amorphous In-Zn mixed oxide with a molar In-to-Zn ratio of 1:3, Zn atom (bonded to 4 O; 3.82 Å from the defect) at interstitial H (charge +1; as a hydroxyl; nearest metals Zn at 2.4 Å, In at 2.5 Å, Zn at 2.5 Å, In at 2.6 Å and Zn at 3.0 Å) by HSE06 on r2SCAN geometries (remark: such values missed their lab check; a learned potential made the glass) -> ⁶⁷Zn quadrupole coupling constant (C_Q) -16.3 MHz
amorphous Ga-Zn mixed oxide with a molar Ga-to-Zn ratio of 1:2, Zn atom (bonded to 4 O at 1.93 to 2.06 Å), defect-free, quenched sample 4 by HSE06 on r2SCAN geometries (remark: such values missed their lab check; a learned potential made the glass; the sign means little, as η is near 1) -> ⁶⁷Zn quadrupole coupling constant (C_Q) -18.1 MHz
amorphous In-Zn mixed oxide with a molar In-to-Zn ratio of 1:5, Zn atom (bonded to 4 O; 3.59 Å from the defect) at an O vacancy (charge 0; the missing O was bonded to 2 In and 2 Zn; nearest metals In at 1.2 Å, Zn at 2.0 Å, In at 2.5 Å, Zn at 2.7 Å and Zn at 3.6 Å) by LAK on r2SCAN geometries (remark: such values missed their lab check; a learned potential made the glass) -> ⁶⁷Zn quadrupole coupling constant (C_Q) -17.8 MHz
In-Ga-Zn oxide (amorphous, 1:3:6 metal atomic ratio), Zn atom (bonded to 4 O; 2.85 Å from the defect) at an O vacancy holding one H (charge +1; as H on metal; the missing O was bonded to 1 In, 1 Ga and 2 Zn; nearest metals Zn at 1.9 Å, Zn at 2.0 Å, Ga at 2.4 Å, In at 2.4 Å and Zn at 2.9 Å) by LAK on r2SCAN geometries (remark: such values missed their lab check; a learned potential made the glass) -> ⁶⁷Zn quadrupole coupling constant (C_Q) 30.6 MHz
amorphous Ga-Zn oxide (Ga:Zn = 1:5), Zn atom (bonded to 4 O; 2.96 Å from the defect) at interstitial H (charge -1; as H on metal; nearest metals Zn at 1.7 Å, Zn at 1.8 Å, Zn at 2.9 Å, Zn at 3.0 Å and Ga at 3.1 Å) by HSE06 on r2SCAN geometries (remark: such values missed their lab check; a learned potential made the glass; usually not the lowest form at this charge) -> ⁶⁷Zn quadrupole coupling constant (C_Q) 20.9 MHz
In-Ga-Zn oxide (amorphous, 5:1:3 metal atomic ratio), Zn atom (bonded to 5 O; 3.13 Å from the defect) at an O vacancy holding one H (charge -1; as H on metal; the missing O was bonded to 1 In, 1 Ga and 1 Zn; nearest metals Zn at 1.5 Å, In at 2.1 Å, Ga at 2.5 Å, Zn at 3.3 Å and Zn at 3.4 Å) by HSE06 on r2SCAN geometries (remark: such values missed their lab check; a learned potential made the glass; it may ionize in a larger cell; metals trap two of the electrons, and in HSE06 such forms are almost never as stable as charge +1) -> ⁶⁷Zn quadrupole coupling constant (C_Q) 20.1 MHz
In-Ga-Zn oxide (amorphous, 1:1:4 metal atomic ratio), Zn atom (bonded to 5 O; to 4 O without the defect; 3.89 Å from the defect) at interstitial H (charge -1; as a hydroxyl; nearest metals Zn at 2.5 Å, Zn at 2.5 Å, Zn at 2.5 Å, Zn at 2.8 Å and Ga at 3.2 Å) by r²SCAN (remark: such values missed their lab check; a learned potential made the glass; it may ionize in a larger cell; metals trap two of the electrons, and in HSE06 such forms are almost never as stable as charge +1) -> ⁶⁷Zn quadrupole coupling constant (C_Q) -16.2 MHz, η_Q 0.48
In-Ga-Zn oxide (amorphous, 3:2:1 metal atomic ratio), Zn atom (bonded to 6 O; to 5 O without the defect; 3.01 Å from the defect) at interstitial H (charge -1; as a hydroxyl; nearest metals Zn at 2.4 Å, Zn at 2.6 Å, Ga at 2.7 Å, In at 2.7 Å and In at 3.0 Å) by LAK on r2SCAN geometries (remark: such values missed their lab check; a learned potential made the glass; metals trap two of the electrons, and in HSE06 such forms are almost never as stable as charge +1; includes a lasting rearrangement of the glass) -> ⁶⁷Zn quadrupole coupling constant (C_Q) 13.5 MHz
In-Ga-Zn oxide (amorphous, 5:1:6 metal atomic ratio), Zn atom (bonded to 4 O; 3.34 Å from the defect) at an O vacancy (charge 0; the missing O was bonded to 1 In and 2 Zn; nearest metals In at 1.3 Å, Zn at 1.7 Å, Zn at 2.7 Å, Zn at 2.8 Å and Zn at 3.2 Å) by r²SCAN (remark: such values missed their lab check; a learned potential made the glass; includes a lasting rearrangement of the glass) -> ⁶⁷Zn quadrupole coupling constant (C_Q) 31.7 MHz, η_Q 0.28
amorphous In-Ga-Zn oxide (In:Ga:Zn = 2:3:1), Zn atom (bonded to 4 O; 3.74 Å from the defect) at interstitial H (charge +1; as a hydroxyl; nearest metals Ga at 2.6 Å, Ga at 2.6 Å, In at 2.7 Å, Zn at 2.8 Å and Ga at 2.8 Å) by HSE06 on r2SCAN geometries (remark: such values missed their lab check; a learned potential made the glass; includes a lasting rearrangement of the glass) -> ⁶⁷Zn quadrupole coupling constant (C_Q) 27.8 MHz
In-Ga-Zn oxide (amorphous, 1:1:2 metal atomic ratio), Zn atom (bonded to 4 O; 3.58 Å from the defect) at interstitial H (charge -1; as H on metal; nearest metals Zn at 1.6 Å, Ga at 1.8 Å, Zn at 2.9 Å, Ga at 3.0 Å and Ga at 3.3 Å) by LAK on r2SCAN geometries (remark: such values missed their lab check; a learned potential made the glass; usually not the lowest form at this charge; includes a lasting rearrangement of the glass) -> ⁶⁷Zn quadrupole coupling constant (C_Q) 22.5 MHz
amorphous Ga-Zn mixed oxide with a molar Ga-to-Zn ratio of 5:1, Zn atom (bonded to 4 O at 1.94 to 2.11 Å), defect-free, quenched sample 4 by r²SCAN (remark: such values missed their lab check; a learned potential made the glass) -> ⁶⁷Zn quadrupole coupling constant (C_Q) 23.2 MHz, η_Q 0.80